tetragonal RuAl₂ (I4/mmm, #139), -0.5% uniaxial strain parallel to [100]
functional: PBEsol
cell volume per atom: 13.7 Å³/atom

monoclinic WTiV₂O₈ (P2/m, #10)
functional: revPBE
density of electronic states g(E) within roughly 0.4 eV on either side of the Fermi level: 0.457 states/eV per atom
electron spin polarization in an energy window around E_F: 81.23 %
largest local magnetic moment (spin contribution): 1.374 μ_B

hexagonal SnMoSe₄ (P6̄m2, #187)
functional: LDA
density of electronic states g(E) within roughly 0.2 eV on either side of the Fermi level: 0.320 states/eV per atom

tetragonal ordered CdTe₀.₅Se₀.₅ (P4̄m2, #115)
functional: r2SCAN
directional harmonic mean hole mass ⟨1/m_h*⟩⁻¹: 0.215 m_e